r²SCAN gives a tungsten dopant on a gallium site (W_Ga) in beta-Ga2O3 (charge +3, on the Ga site with 6 O at 1.94 to 2.07 Å, atom: Ga with 6 O at 1.89 to 2.24 Å, 3.2 Å from the defect) a Bader charge of Ga (ground state) of 1.99 e and a change in the Bader charge of Ga (from the perfect crystal) of -0.01 e.
r²SCAN gives O on As's site next to interstitial H in zinc-blende GaAs (space group F-43m) (charge +2) a Bader charge of Ga (mean over 2 atoms 2.2 Å from the defect's centre) of 0.87 e, a Bader charge of Ga (one atom 3.0 Å from the defect's centre) of 0.60 e, a Bader charge of As (mean over 2 atoms 3.3 Å from the defect's centre) of -0.67 e, a Bader charge of As (one atom 3.4 Å from the defect's centre) of -0.68 e, a Bader charge of Ga (one atom 3.8 Å from the defect's centre) of 0.64 e and a Bader charge of Ga (one atom 3.9 Å from the defect's centre) of 0.67 e.
r2SCAN on r2SCAN+rVV10 geometries gives a Ga atom (bonded to Cl, and to O of the surface) of intact adsorbed GaCl on hydroxylated α-Al2O3(0001) surface with 15.3 bridging OH groups per nm² (at a coverage of 0.73/nm²) (remark: partly dissociated, with a bond stretched by over 18%) a Bader charge of Ga (ground state) of 0.72 e, a Bader charge of Ga (with the core hole, counting its charge) of 1.30 e and an adsorbate's gain of Bader electrons with the core hole (which overstates the charge transfer) of 0.27.
r2SCAN on r2SCAN+rVV10 geometries gives a Ga atom (bonded to 3 Cl, and to Si of the surface) of intact adsorbed GaCl3 on Si(100)-p(2×2) (clean, buckled dimers) (at a coverage of 0.85/nm²) (remark: partly dissociated, with a bond stretched by over 18%; at best metastable, as a reacted form is lower; less sure, as electrons probably drifted into a level that the hole pulls down) a Bader charge of Ga (with the core hole, counting its charge) of 1.00 e and an adsorbate's gain of Bader electrons with the core hole (which overstates the charge transfer) of 0.70.
r²SCAN predicts that the phosphorus–phosphorus complex (P_N–P_N) in wurtzite GaN (space group P63mc, hexagonal) (charge 0, atom: Ga with 2 N at 1.91 to 1.92 Å and 2 P at 2.20 Å, 2.2 Å from the defect) has a Bader charge of Ga (ground state) of 1.24 e and a change in the Bader charge of Ga (from the perfect crystal) of -0.37 e.
r²SCAN gives the magnesium–hydrogen complex (Mg_Zn–H_i) in InGaZnO4 (space group P2/m, monoclinic) (Ga/Zn row ordering, q = +1) a Bader charge of Ga (one atom 3.9 Å from the defect's centre) of 1.92 e, a Bader charge of Zn (one atom 3.9 Å from the defect's centre) of 1.32 e, a Bader charge of Zn (one atom 4.2 Å from the defect's centre) of 1.33 e, a Bader charge of Ga (one atom 4.2 Å from the defect's centre) of 1.93 e and a Bader charge of O (one atom 5.1 Å from the defect's centre) of -1.31 e.
r2SCAN+rVV10 predicts that one Ga atom on free-standing monolayer 1T-TiS2 with one S vacancy in the upper face (where it lands from above) has a Bader charge of Ga of 0.71 e, a Hirshfeld moment of Ga of 0.00 μB, a net spin moment of 3 μB and a shortest Ga-S distance of 2.61 Å.
r²SCAN gives an extra gallium atom in a bond-switched, ordinary-density glassy SiO2 model (charge state q = 0, lowest-energy site per supercell, averaged over supercells) (remark: the glass is a bond-switching model) a Bader charge of Ga of 0.28 e and a net spin moment of 1 μB.
r²SCAN predicts that an additional Ga atom in phosphosilicate glass (PSG) containing one P atom for every eight Si atoms (charge state q = +2, lowest-energy site per supercell, averaged over supercells) (remark: the glass is a bond-switching model) has a Bader charge of Ga of 1.47 e and a net spin moment of 1 μB.
r2SCAN on r2SCAN+rVV10 geometries predicts that a Ga atom (bonded to 2 C, and to 2 Ru and Al of the surface) of intact adsorbed GaEt3 on clean RuAl(110) slab (at a coverage of 1.00/nm²) (remark: partly dissociated, with a bond stretched by over 18%; at best metastable, as a reacted form is lower) has a Bader charge of Ga (ground state) of 0.81 e, a Bader charge of Ga (with the core hole, counting its charge) of 0.83 e and an adsorbate's gain of Bader electrons with the core hole (which overstates the charge transfer) of 0.86.
r2SCAN on r2SCAN+rVV10 geometries gives a Ga atom (in CH3Ga; bonded to C, and to 3 Ru of the surface) of reacted GaMe3 (split into CH3Ga (on Ru) and 2 × CH3 (on Ru)) on bare Ru(0001) (coverage 0.99 per nm²) (remark: other products may be lower) a Bader charge of Ga (ground state) of 0.63 e, a Bader charge of Ga (with the core hole, counting its charge) of 0.48 e and an adsorbate's gain of Bader electrons with the core hole (which overstates the charge transfer) of 1.10.
r²SCAN predicts that the gallium self-interstitial (Ga_i) in zinc-blende GaP (charge +1, atom: Ga with 4 P at 2.30 to 2.46 Å and 1 Ga at 2.57 Å, bonded to the defect's own Ga) has a Bader charge of Ga (ground state) of 0.76 e and a change in the Bader charge of Ga (from the perfect crystal) of -0.04 e.
r2SCAN+rVV10 predicts that one Ga atom on free-standing monolayer h-BN with a 21.8° tilt boundary of pentagons and heptagons, with B-B bonds (where it lands from above) has a Bader charge of Ga of 0.39 e, a Hirshfeld moment of Ga of 0.37 μB, a net spin moment of 1 μB, a shortest Ga-N distance of 2.51 Å and a shortest Ga-B distance of 2.52 Å.
r²SCAN predicts that gallium interstitial in methylated silica glass (SiCOH) with two methyls per three silicon atoms (charge state q = +1, lowest-energy site per supercell, averaged over supercells) (remark: the glass is a bond-switching model) has a Bader charge of Ga of 0.86 e and a net spin moment of 0 μB.
r²SCAN gives Ga_Cu at the (111) extrinsic stacking fault in Cu (space group Fm-3m, cubic) a Bader charge of Ga (on the site nearest the fault plane) of 0.27 e, a distance from Ga to its nearest atom (on the site nearest the fault plane) of 2.546 Å, a Bader charge of Ga (far from the fault) of 0.27 e, a distance from Ga to its nearest atom (far from the fault) of 2.545 Å and a relaxation volume (far from the fault) of 2.9 Å³.
r²SCAN predicts that the gallium–vacancy complex (Ga_In–Vac_In) in c-In2O3 (charge -3, on the In site with 6 O at 2.18 Å and the In site with 6 O at 2.13 to 2.23 Å, atom: Ga with 6 O at 1.87 to 2.21 Å, part of the defect) has a Bader charge of Ga (ground state) of 1.94 e.
r²SCAN predicts that substitutional Ga on the Zn site at the (11-20) prismatic stacking fault in ZnO (space group P63mc, hexagonal) (shift vector 1/2[1-101], supercell charge +1) has a Bader charge of Ga (on the site nearest the fault plane) of 1.90 e, a distance from Ga to its nearest atom (on the site nearest the fault plane) of 1.847 Å, a Bader charge of Ga (far from the fault) of 1.91 e and a distance from Ga to its nearest atom (far from the fault) of 1.866 Å.
r2SCAN on r2SCAN+rVV10 geometries gives a Ga atom (in CH3Ga; bonded to C, and to 3 Ir of the surface) of reacted GaMe3 (split into CH3Ga (on Ir) and 2 × CH3 (on Ir)) on bare Ir(111) slab (at a coverage of 0.98/nm²) (remark: other products may be lower) a Bader charge of Ga (ground state) of 0.90 e, a Bader charge of Ga (with the core hole, counting its charge) of 0.87 e and an adsorbate's gain of Bader electrons with the core hole (which overstates the charge transfer) of 1.00.
r2SCAN (VASP) gives Ga on Si's site at the triple Shockley stacking fault (5,3) on (0001) in SiC (space group P63mc) (4H polytype, Zhdanov numbers counted towards the Si face, charge -1) a Bader charge of Ga (on the site nearest the fault plane) of 1.3 e, a shortest Ga-C distance (on the site nearest the fault plane) of 1.993 Å, a displacement of Ga off its site (on the site nearest the fault plane) of 0.00 Å, a Bader charge of Ga (far from the fault) of 1.3 e, a shortest Ga-C distance (far from the fault) of 1.995 Å and a displacement of Ga off its site (far from the fault) of 0.00 Å.
r2SCAN (VASP) predicts that substitutional Ga solute on the Ge site at a coherent (111) twin boundary in Ge (space group Fd-3m, cubic) (q = 0, including its carrier, as in heavily doped material) has a Bader charge of Ga (on the site nearest the fault plane) of 0.3 e, a shortest Ga-Ge distance (on the site nearest the fault plane) of 2.434 Å, a displacement of Ga off its site (on the site nearest the fault plane) of 0.01 Å, a Bader charge of Ga (far from the fault) of 0.3 e, a shortest Ga-Ge distance (far from the fault) of 2.430 Å and a displacement of Ga off its site (far from the fault) of 0.00 Å.
r²SCAN gives Ga on Hf's site next to N on O's site in HfZrO4 (space group Pc) (polar orthorhombic phase, Hf and Zr in alternate (001) planes, charge -2, on the O site with 2 Hf at 2.12 to 2.24 Å and 2 Zr at 2.15 to 2.26 Å, atom: Ga with 4 O at 1.94 to 2.30 Å and 1 N at 1.95 Å, part of the defect) a Bader charge of Ga (ground state) of 1.88 e.
r2SCAN+rVV10 gives one Ga atom on free-standing pristine monolayer 1H-WSe2 (where it lands) a Bader charge of Ga of 0.59 e and a shortest Ga-Se distance of 2.74 Å.
r2SCAN+rVV10 predicts that lone gallium atom on a free-standing one-layer 1H-MoSe2 membrane with one missing Se atom in the top face (adatom binding site reached from the lower side) has a Bader charge of Ga of 0.59 e, a Hirshfeld moment of Ga of 0.00 μB, a net spin moment of 1 μB and a shortest Ga-Se distance of 2.71 Å.
r²SCAN predicts that Ga_Ta in a-TaN (averaged over sites) (remark: a learned potential made the glass) has a Bader charge of Ga of 0.85 e, a Bader volume of Ga of 11.8 Å³, a magnetic moment of Ga of 0.0 μB and a distance from Ga to its nearest atom of 1.98 Å.